Calculated properties

r2SCAN+rVV10 run on Fr2LaInBr6 in Fm-3m finished: density of states effective mass for electrons = 24 mₑ, conduction band effective density of states Nc at room temperature = 3e+21 cm^-3, E_CB2 − E_CB1 = 0.01 eV, effective mass of holes = 0.54 mₑ, density of states effective mass of holes = 1.3 mₑ, Nv at room temperature = 3.6e+19 cm^-3
DFT-r2SCAN run on triclinic Rb4SnO4 in P-1 finished: density of states effective mass for electrons = 0.42 mₑ, conduction band effective density of states Nc at room temperature = 6.9e+18 cm^-3, E_CB2 − E_CB1 = 1.69 eV, effective mass of holes = 6.7 mₑ, density of states effective mass of holes = 6.3 mₑ, Nv at room temperature = 4e+20 cm^-3
r2SCAN+rVV10 run on monoclinic C12H9ClN4O6 in P21 finished: density of states effective mass for electrons = 7.9 mₑ, conduction band effective density of states Nc at room temperature = 5.6e+20 cm^-3, E_CB2 − E_CB1 = 0.00 eV, effective mass of holes = 18 mₑ, density of states effective mass of holes = 9.1 mₑ, Nv at room temperature = 6.9e+20 cm^-3
DFT-r2SCAN run on cubic K2SiH6 finished: density of states effective mass for electrons = 0.45 mₑ, conduction band effective density of states Nc at room temperature = 7.6e+18 cm^-3, E_CB2 − E_CB1 = 4.03 eV, effective mass of holes = 1.3 mₑ, density of states effective mass of holes = 2.7 mₑ, Nv at room temperature = 1.1e+20 cm^-3
r2SCAN+rVV10 run on LaCm3O4Br4 in Amm2 finished: density of states effective mass for electrons = 1.6 mₑ, conduction band effective density of states Nc at room temperature = 5.2e+19 cm^-3, energy distance to the next-lowest conduction band with the same spin orientation = 0.07 eV, effective mass of holes = 10 mₑ, density of states effective mass of holes = 8.0 mₑ, Nv at room temperature = 5.7e+20 cm^-3
DFT-r2SCAN run on hexagonal Na6MnS4 in P63mc finished: density of states effective mass for electrons = 0.36 mₑ, conduction band effective density of states Nc at room temperature = 5.4e+18 cm^-3, energy distance to the next-lowest conduction band with the same spin orientation = 0.75 eV, effective mass of holes = 8.4 mₑ, density of states effective mass of holes = 7.5 mₑ, Nv at room temperature = 5.1e+20 cm^-3
DFT-r2SCAN run on triclinic BaAg2CuV2O8 in P-1 finished: density of states effective mass for electrons = 15 mₑ, conduction band effective density of states Nc at room temperature = 1.4e+21 cm^-3, energy distance to the next-lowest conduction band with the same spin orientation = 0.18 eV, effective mass of holes = 17 mₑ, density of states effective mass of holes = 12 mₑ, Nv at room temperature = 1.1e+21 cm^-3
DFT-r2SCAN run on wurtzite-derived Mg2PN3 finished: density of states effective mass for electrons = 0.40 mₑ, conduction band effective density of states Nc at room temperature = 6.3e+18 cm^-3, E_CB2 − E_CB1 = 0.80 eV, effective mass of holes = 1.3 mₑ, density of states effective mass of holes = 2.4 mₑ, Nv at room temperature = 9.1e+19 cm^-3